Calculated properties

| Compound | Space group | System | Functional | Lattice constant a [Å] | Cell parameter along the b axis [Å] | Unit-cell edge length c [Å] | ⟨d⟩ from the doped site to its 5 NNs [Å] | Relative change in volume per atom [%] |
|---|---|---|---|---|---|---|---|---|
| GeO<sub>2</sub> | Pnma | Ga substituting for Ge (Ga<sub>Ge</sub>), 1 in 8 | DFT (r2SCAN) | 4.812 | 3.679 | 8.179 | 1.917 | 0.207 |